Formula & Case & Functional & Remark & Log10 of the equilibrium fractional coverage by the intact molecule, ignoring reactions (250 °C) \\
\hline
amorphous Si$_3$N$_4$ with 4.3 NH$_2$ and 4.3 NH per 100 Å² of surface & dicarbonyl(methylcyclopentadienyl)(nitrosyl)molybdenum adsorbed, A = 1.16 nm², P = 10 Pa & transition-state theory on optB88-vdW//r2SCAN+rVV10 & not checked against measurements; one patch of a glass that a learned potential made; the slab has a lower form & -5.4 \\
bare W(110) & methoxo(methyl)bis(methylcyclopentadienyl)hafnium adsorbed on a full inhibitor layer of aniline (bound by aniline → C6H6N* + ½ H2; 2.0 per nm²), 1.48 nm² cell, gas at 10 Pa & transition-state theory on r2SCAN+rVV10 & not checked against measurements; with estimated vibrations & -4.9 \\
amorphous SiO$_2$ film surface with an areal OH density of 4.1/nm² & pentanenitrile adsorbed, A = 1.45 nm², P = 10 Pa & transition-state theory on ωB97M-V//r2SCAN+rVV10 & not checked against measurements; one patch of a glass that a learned potential made; the slab has a lower form & -2.8 \\
amorphous HfO2 with 6.7 OH per nm² & bis(cyclopentadienyl)dimethylhafnium adsorbed on a full inhibitor layer of aniline (bound by aniline + OH* → C6H6N* + H2O; 4.2 per nm²), less one molecule per cell,, 1.19 nm² cell, gas at 10 Pa & transition-state theory on optB88-vdW//r2SCAN+rVV10 & not checked against measurements; one patch of a glass that a learned potential made; with estimated vibrations & -5.5 \\
clean TiN(100) surface & bis(dimethylamino)dimethylsilane adsorbed, A = 1.16 nm², P = 10 Pa & transition-state theory on optB88-vdW//r2SCAN+rVV10 & not checked against measurements & -3.9 \\
clean Co(0001) surface & bis(ethylcyclopentadienyl)ruthenium adsorbed on a full inhibitor layer of 3-hexyne (bound by hexyne → C6H9* + ½ H2; 3.4 per nm²), A = 1.47 nm², P = 10 Pa & transition-state theory on rev-vdW-DF2//r2SCAN+rVV10 & not checked against measurements; with estimated vibrations & -9.1 \\
bare Ru(0001) & HfI4 adsorbed on a full inhibitor layer of acetylacetone (enol) (bound by Hacac → C5H7O2* + ½ H2; 2.5 per nm²), 1.57 nm² cell, gas at 10 Pa & transition-state theory on rev-vdW-DF2//r2SCAN+rVV10 & not checked against measurements; with estimated vibrations & -8.6 \\
amorphous Al$_2$O$_3$ film surface with an areal OH density of 7.2/nm² & HfCl4 adsorbed on a full inhibitor layer of acetic acid (bound by AcOH + OH* → C2H3O2* + H2O; 5.4 per nm²), A = 1.11 nm², P = 10 Pa & transition-state theory on optB88-vdW//r2SCAN+rVV10 & not checked against measurements; one patch of a glass that a learned potential made; the reference layer relaxed to a lower form; the slab has a lower form; with estimated vibrations & 0.0 \\